{"formula": "Cd2Zn2S3Se", "sg": "P3m1, no. 156", "xc": "GGA-PBE", "bulk modulus [GPa]": 57}
{"formula": "Sb2STe2", "case": "ultrathin sheet, biaxial in-plane strain ε = +0.75%", "xc": "LDA", "remark": "doubtful", "electron affinity [eV]": 4.30}
{"formula": "10H-SiC", "sg": "P3m1, no. 156", "xc": "LAK", "calculated band gap [eV]": 2.82, "lab value": "SiC (6H, P63mc): band gap 3.0 eV (indirect)"}
{"formula": "TiSi", "sg": "Cmmm, no. 65", "case": "+3% (010) biaxial strain", "xc": "RPBE", "lowest optical phonon at the zone centre (negative if imaginary) [cm⁻¹]": 162.5}
{"formula": "GeSi7", "sg": "Cmm2, no. 35", "case": "under 1.5 GPa pressure", "xc": "Tersoff (force field)", "lowest optical phonon at the zone centre (negative if imaginary) [cm⁻¹]": 128.4}
{"formula": "FeNiO2", "sg": "Imma, no. 74", "xc": "GGA-PBE", "energy of formation [eV/atom]": -0.70}
{"formula": "Ca2MnSi3", "sg": "P6/mmm", "xc": "GGA-PBE", "net moment [μB/atom]": 0.65}
{"formula": "AlCu", "sg": "P63/mmc, no. 194", "xc": "GGA-PBE", "energy of formation [eV/atom]": -0.13, "lab value": "AlCu (C2/m): formation enthalpy -9.8 kcal/mol (298 K)"}
{"formula": "HfTiNbN3", "sg": "P3m1, no. 156", "xc": "GGA-PBE", "calculated band gap [eV]": 0.00}
{"formula": "Sc2ZnO4", "sg": "R3m", "xc": "GGA-PBE", "volume [Å³/atom]": 12.6}
{"formula": "InGa2N2Sb", "sg": "Imm2, no. 44", "xc": "GGA-PBEsol", "density [g/cm³]": 6.612, "mean distance to the nearest neighbour [Å]": 2.149, "lattice constant a [Å]": 3.200, "lattice constant b [Å]": 12.11, "lattice constant c [Å]": 5.236, "mean distance from the N site to its 4 nearest neighbours [Å]": 2.051}
{"formula": "ThTc2Si2", "sg": "I4/mmm, no. 139", "case": "+0.8% (001) biaxial strain", "xc": "r²SCAN", "remark": "doubtful", "energy relative to the unstrained cell [meV/atom]": 0.853}
{"formula": "Sn3Si5", "sg": "R3m", "case": "+2.4% biaxial strain in the (0001) plane, other dimensions held", "xc": "GFN1-xTB (tight binding)", "energy relative to the unstrained cell [meV/atom]": 11.90, "mean in-plane stress, positive in tension [GPa]": 2.960}
{"formula": "W2S3Se", "case": "ultrathin sheet, uniaxial ε = +1% along the shortest lattice translation", "xc": "r²SCAN", "remark": "doubtful", "ionization energy [eV]": 5.53}
{"formula": "In3AlGa2P3As3", "sg": "P31m", "case": "+1% biaxial strain in the (0001) plane, other dimensions held", "xc": "GGA-PBE", "energy relative to the unstrained cell [meV/atom]": 2.175, "mean in-plane stress, positive in tension [GPa]": 1.360}
{"formula": "Ba7CaHf8O24", "sg": "Pm-3m", "xc": "GGA-PBE", "volume [Å³/atom]": 14.8}
{"formula": "WSeTe", "sg": "P-3m1", "xc": "r2SCAN+D3(BJ)", "lattice constant a [Å]": 3.415, "lattice constant c [Å]": 13.62, "density [g/cm³]": 9.426, "mean distance to the nearest neighbour [Å]": 2.601, "shortest distance from Te to its first shell of neighbours [Å]": 2.709, "longest distance from Te to its first shell of neighbours [Å]": 2.709}
{"formula": "Hf3ZrO8", "sg": "P-42m", "case": "-1% biaxial strain in the (001) plane", "xc": "LAK", "calculated band gap [eV]": 5.19}
{"formula": "Ba2Zr6BCl17", "sg": "I4/m, no. 87", "case": "+2.4% (110) biaxial strain", "xc": "GGA-PBEsol", "calculated band gap [eV]": 1.06}
{"formula": "Pb2TiSnO6", "sg": "P4/mmm, no. 123", "xc": "MACE-MPA-0 (machine-learned potential)", "bulk modulus [GPa]": 161}
{"formula": "Na2CoAlO4", "sg": "C2/m, no. 12", "case": "-2.4% uniaxial deformation along [001]", "xc": "GGA-PBEsol", "longest distance from Co to its first shell of neighbours [Å]": 1.934, "mean transverse strain [%]": 0.525}
{"formula": "Ta2Nb3C2N3", "sg": "Amm2, no. 38", "case": "-1% (001) biaxial strain", "xc": "LAK", "calculated band gap [eV]": 0.00}
{"formula": "GeSi3O8", "sg": "P3, no. 143", "case": "under 1.5 GPa pressure", "xc": "r²SCAN", "mean electron mass [m_e]": 0.60}
{"formula": "α-quartz SiO2", "sg": "P3221, no. 154", "xc": "GLLB-SC", "remark": "doubtful", "hole mass (harmonic mean over directions) [m_e]": 3.986}
{"formula": "Sr2ZrTiO6", "sg": "P4mm, no. 99", "xc": "MACE-MPA-0 (machine-learned potential)", "energy of formation [eV/atom]": -3.31}
{"formula": "Cs4SnS4", "sg": "P-43m, no. 215", "case": "+0.75% uniaxial deformation along [110]", "xc": "HSE06@PBE", "calculated smallest direct gap [eV]": 3.193}
{"formula": "Mn3GaP", "sg": "Pm-3m, no. 221", "xc": "SevenNet-l3i5 (machine-learned potential)", "remark": "not the ground state", "shear modulus (Hill average) [GPa]": 19.24, "Young's modulus (Hill average) [GPa]": 49.58, "elastic constant C11 [GPa]": 119.2, "elastic constant C12 [GPa]": -0.96, "elastic constant C44 [GPa]": 6.72}
{"formula": "TaNbC", "sg": "P3m1", "case": "+3% uniaxial strain along [0001], other dimensions held", "xc": "PW91", "calculated band gap [eV]": 0.00}
{"formula": "Cs6CuZnCl10", "sg": "I-42m", "xc": "GGA-PBEsol", "remark": "doubtful", "density of states within about 0.4 eV of the Fermi level [states/eV per atom]": 0.265, "spin polarisation near the Fermi level [%]": -58.68}
{"formula": "V3PdHg8", "sg": "P4/mmm, no. 123", "case": "lattice fixed to that of V3PdZn8", "xc": "GGA-PBE", "calculated band gap [eV]": 0.00}
{"formula": "Cd2Zn4S3Te3", "sg": "Cm", "case": "+3% biaxial strain in the (001) plane", "xc": "GGA-PBE", "calculated smallest direct gap [eV]": 0.521}
{"formula": "NbSi3C2Ge2", "sg": "Cm", "xc": "GFN1-xTB (tight binding)", "volume [Å³/atom]": 15.4}